When ferroelectric NbLiO3 (R3c, no. 161) is calculated with HSE06, the high-frequency dielectric constant is 4.52, the min ω_opt(Γ) is 154 1/cm and the highest zone-centre vibrational frequency including the LO shift is 915 1/cm. When it is measured, the electronic permittivity is 4.5 (single crystal, at 1060 nm, square of refractive index at 1.06 um).

We ran r2SCAN on the (11-2) surface of Al3BS6 (P21/c) and found that its specific surface energy is 0.42 J/m2.

We ran HSE06 on Cs2WSe2S2 (Pnma) (wavelength: 589) and found that its n(589 nm, HSE06) is 2.37 and its HSE06 birefringence at 589 nm is 0.173.

When BiO2 (Fm-3m) is calculated with r2SCAN, the root mean square Fermi velocity is 3.04 10⁵ m/s, the plasma frequency ωp along a is 3.49 eV, the plasma frequency along the b axis is 3.49 eV and the plasma energy along the c direction is 3.49 eV.